DFT results

At the DFT-r2SCAN level, RhMo2Ta6 (C2/m) shows a colour CIELAB (L*) of 83, a colour CIELAB (a*) of 0.00, a colour CIELAB (b*) of 3 and a colour CIELAB (C*) of 3.
At the DFT-r2SCAN level, PdV6As (Pm-3) shows a colour CIELAB (L*) of 84, a colour CIELAB (a*) of 2, a colour CIELAB (b*) of 3 and a colour CIELAB (C*) of 4.
At the DFT-r2SCAN level, Au2AgCu (I4/mmm) shows a colour CIELAB (L*) of 85, a colour CIELAB (a*) of 3, a colour CIELAB (b*) of 21 and a colour CIELAB (C*) of 21.
According to DFT-r2SCAN, In5Mg7 (C2/m) has a colour CIELAB (L*) of 95, a colour CIELAB (a*) of 0.00, a colour CIELAB (b*) of 0.00 and a colour CIELAB (C*) of 0.00.
According to DFT-r2SCAN, In7Sn3 (C2/m) has a colour CIELAB (L*) of 92, a colour CIELAB (a*) of 0.00, a colour CIELAB (b*) of 1 and a colour CIELAB (C*) of 1.
According to DFT-r2SCAN, In4YSr3 (P4/mmm) has a colour CIELAB (L*) of 81, a colour CIELAB (a*) of 3, a colour CIELAB (b*) of -2 and a colour CIELAB (C*) of 3.
At the DFT-r2SCAN level, La2FeZnC (P4/mmm) shows a colour CIELAB (L*) of 78, a colour CIELAB (a*) of 0.00, a colour CIELAB (b*) of -1 and a colour CIELAB (C*) of 1.
According to DFT-r2SCAN, Ir2RhTa (P4/mmm) has a colour CIELAB (L*) of 81, a colour CIELAB (a*) of -3, a colour CIELAB (b*) of -2 and a colour CIELAB (C*) of 3.
At the DFT-r2SCAN level, Ni5Si2P3 (Pbca) shows a colour CIELAB (L*) of 78, a colour CIELAB (a*) of 0.00, a colour CIELAB (b*) of 4 and a colour CIELAB (C*) of 4.
According to DFT-r2SCAN, In5MgLa6 (Cmmm) has a colour CIELAB (L*) of 81, a colour CIELAB (a*) of -4, a colour CIELAB (b*) of 0.00 and a colour CIELAB (C*) of 4.
According to DFT-r2SCAN, AuMoTiHf (P4mm) has a colour CIELAB (L*) of 79, a colour CIELAB (a*) of -2, a colour CIELAB (b*) of 1 and a colour CIELAB (C*) of 3.
According to DFT-r2SCAN, InRuLa3 (P2_1/m) has a colour CIELAB (L*) of 80, a colour CIELAB (a*) of -2, a colour CIELAB (b*) of 3 and a colour CIELAB (C*) of 3.
According to DFT-r2SCAN, Ag3Pd2Sr2 (C2/m) has a colour CIELAB (L*) of 75, a colour CIELAB (a*) of 3, a colour CIELAB (b*) of 5 and a colour CIELAB (C*) of 6.
At the DFT-r2SCAN level, TaGaAl (Cmcm) shows a colour CIELAB (L*) of 73, a colour CIELAB (a*) of 1, a colour CIELAB (b*) of -1 and a colour CIELAB (C*) of 2.
According to DFT-r2SCAN, Sr2Zn7Si (P-4m2) has a colour CIELAB (L*) of 84, a colour CIELAB (a*) of -4, a colour CIELAB (b*) of 11 and a colour CIELAB (C*) of 12.
At the DFT-r2SCAN level, Er5Ge3C (P6_3/mcm) shows a colour CIELAB (L*) of 72, a colour CIELAB (a*) of -3, a colour CIELAB (b*) of -3 and a colour CIELAB (C*) of 4.
According to DFT-r2SCAN, Au3Sb (Cmcm) has a colour CIELAB (L*) of 84, a colour CIELAB (a*) of 2, a colour CIELAB (b*) of 3 and a colour CIELAB (C*) of 4.
According to r2SCAN+rVV10, Bi3Te4 (R-3m) has a colour CIELAB (L*) of 89, a colour CIELAB (a*) of -2, a colour CIELAB (b*) of -2 and a colour CIELAB (C*) of 3.
According to DFT-r2SCAN, IrFeTi4 (P4/mmm) has a colour CIELAB (L*) of 81, a colour CIELAB (a*) of -1, a colour CIELAB (b*) of 3 and a colour CIELAB (C*) of 3.
According to DFT-r2SCAN, ScGdGe (I4/mmm) has a colour CIELAB (L*) of 75, a colour CIELAB (a*) of 1, a colour CIELAB (b*) of 5 and a colour CIELAB (C*) of 6.
According to DFT-r2SCAN, Al3PdY2 (P6_3/mmc) has a colour CIELAB (L*) of 78, a colour CIELAB (a*) of -3, a colour CIELAB (b*) of 7 and a colour CIELAB (C*) of 8.
According to DFT-r2SCAN, CuPd2Ta (I4/mmm) has a colour CIELAB (L*) of 77, a colour CIELAB (a*) of -1, a colour CIELAB (b*) of 0.00 and a colour CIELAB (C*) of 1.
At the DFT-r2SCAN level, SnIn5Ca2 (Pbam) shows a colour CIELAB (L*) of 92, a colour CIELAB (a*) of 0.00, a colour CIELAB (b*) of 1 and a colour CIELAB (C*) of 1.
According to DFT-r2SCAN, Pd2CuAu (R3m) has a colour CIELAB (L*) of 84, a colour CIELAB (a*) of 0.00, a colour CIELAB (b*) of 5 and a colour CIELAB (C*) of 5.
At the DFT-r2SCAN level, AlCu5Si (Cmcm) shows a colour CIELAB (L*) of 82, a colour CIELAB (a*) of 4, a colour CIELAB (b*) of 1 and a colour CIELAB (C*) of 4.
According to DFT-r2SCAN, Rh5Mg2B2As (P4/mbm) has a colour CIELAB (L*) of 76, a colour CIELAB (a*) of -1, a colour CIELAB (b*) of 2 and a colour CIELAB (C*) of 2.
At the DFT-r2SCAN level, Sc3Ag2Al (Cmmm) shows a colour CIELAB (L*) of 75, a colour CIELAB (a*) of 4, a colour CIELAB (b*) of 4 and a colour CIELAB (C*) of 5.
According to r2SCAN+rVV10, IrNiSr2Ge2 (Ibam) has a colour CIELAB (L*) of 72, a colour CIELAB (a*) of 6, a colour CIELAB (b*) of 16 and a colour CIELAB (C*) of 18.
At the DFT-r2SCAN level, Al3NiCa3Si2 (P-62m) shows a colour CIELAB (L*) of 79, a colour CIELAB (a*) of -1, a colour CIELAB (b*) of 8 and a colour CIELAB (C*) of 8.
At the DFT-r2SCAN level, IrAg2Zn5 (I4/mmm) shows a colour CIELAB (L*) of 80, a colour CIELAB (a*) of 4, a colour CIELAB (b*) of 10 and a colour CIELAB (C*) of 11.
According to DFT-r2SCAN, PdCaGe (P-62m) has a colour CIELAB (L*) of 80, a colour CIELAB (a*) of -2, a colour CIELAB (b*) of 10 and a colour CIELAB (C*) of 10.
According to DFT-r2SCAN, HfScY2P4 (P2/m) has a colour CIELAB (L*) of 67, a colour CIELAB (a*) of -3, a colour CIELAB (b*) of -3 and a colour CIELAB (C*) of 4.